| formula | symmetry | functional | result |
|---|---|---|---|
| La2SeS | P4/mmm, No. 123 | r2SCAN+rVV10 | Bader volume averaged over La sites 23.1 Å³; Bader volume averaged over Se sites 31.4 Å³; Bader volume averaged over S sites 29.3 Å³ |
| ZrFe | Pm-3m, No. 221 | r2SCAN | average Zr Bader charge 1.23 e; average Fe Bader charge -1.23 e |
| C18H20N4NiO6 | P-1, No. 2 | r2SCAN+rVV10 | bulk modulus B0 25 GPa |
| Ba6Ge2NH | P21/c | r2SCAN with spin–orbit coupling | spin splitting of the valence band 0.00 meV; valence-band spin-splitting coefficient α 0.00 eV Å; spin splitting of the conduction band 0.00 meV; spin-splitting parameter α of the conduction band 0.00 eV Å |